Simulation summary

Ti$_4$C$_3$N (#221), single silicon impurity atom | r2SCAN (remark: it replaces Ti; with a chemical potential of -2.0 eV for the replaced atom) | heat of solution ΔH$_{sol}$ from the pure element 2.28 eV
Ca2RhCu3 (R-3m), dilute Ba solute | r2SCAN (remark: it replaces Ca; with a chemical potential of -0.38 eV for the replaced atom) | heat of solution ΔH$_{sol}$ from the pure element 0.62 eV
PtGe2 (Pnnm), dilute Ga solute | r2SCAN (remark: it replaces Ge; with a chemical potential of 0.0 eV for the replaced atom) | heat of solution ΔH$_{sol}$ from the pure element -0.06 eV
δ-SnAu (#194), single strontium impurity atom | r2SCAN (remark: it replaces Sn; with a chemical potential of -0.26 eV for the replaced atom) | heat of solution ΔH$_{sol}$ from the pure element -1.56 eV
Cu9In4 (P-43m), dilute Si solute | r2SCAN (remark: it replaces In; with a chemical potential of -0.12 eV for the replaced atom) | heat of solution ΔH$_{sol}$ from the pure element -0.22 eV
Y3Rh (Pnma), dilute S solute | r2SCAN (remark: it replaces Rh; with a chemical potential of -2.08 eV for the replaced atom) | heat of solution ΔH$_{sol}$ from the pure element -3.98 eV
Hf3Te2 (I4/mmm), dilute Sc solute | r²SCAN+rVV10 (remark: it replaces Hf; with a chemical potential of -0.29 eV for the replaced atom) | heat of solution ΔH$_{sol}$ from the pure element -0.66 eV
Cu3Au-type PtNi$_3$, single tantalum impurity atom | r2SCAN (remark: it replaces Ni; with a chemical potential of -0.05 eV for the replaced atom) | heat of solution ΔH$_{sol}$ from the pure element -1.42 eV